We ran PBE on orthorhombic HfNbGe₄ (space group F222) (biaxially strained by -1.5% in the (001) plane) and found that its density of states within about 0.2 eV of the Fermi level is 0.308 states/eV per atom, its energy relative to the unstrained cell is 5.838 meV/atom and its mean in-plane stress, positive in tension is -3.746 GPa.
When orthorhombic Cd₃CTe (space group Pmmm) (under 4 GPa) is calculated with PBE, the density of states within about 0.2 eV of the Fermi level is 0.233 states/eV per atom.
When hexagonal MoSiC₂ (space group P6₃mc) (biaxially strained by +2% in the (0001) plane) is calculated with PBE (remark: doubtful: the average over energy may be far from the value at the Fermi level itself, and can even change the other way), the density of states within about 0.2 eV of the Fermi level is 0.347 states/eV per atom.
We ran PBE on tetragonal LaPdGa₆ (space group P4/mmm) (biaxially strained by -3.6% in the (110) plane, cell otherwise fixed) and found that its density of states within about 0.2 eV of the Fermi level is 0.280 states/eV per atom and its mean in-plane stress, positive in tension is -7.819 GPa.
We ran PBEsol on rhombohedral AgCu₂Sn (space group R3̄m) (under 1.5 GPa) and found that its density of states within about 0.2 eV of the Fermi level is 0.225 states/eV per atom.
We ran PBE on tetragonal Hf₂Zr₂TiN₅ (space group I4mm) (+3.6% shear deformation between [001] and [110]) and found that its density of states within about 0.2 eV of the Fermi level is 0.345 states/eV per atom.
When PbBi2RuO6 (space group Pmm2) (at 12 GPa) is calculated with SCAN, the density of states within about 0.2 eV of the Fermi level is 0.270 states/eV per atom.
When trigonal MoVSSe₃ (space group P3m1) (biaxially strained by -1% in the (0001) plane) is calculated with r2SCAN+rVV10, the density of states within about 0.2 eV of the Fermi level is 0.150 states/eV per atom, the spin polarisation near the Fermi level is -47.35 % and the largest spin moment on one atom is 0.984 μB.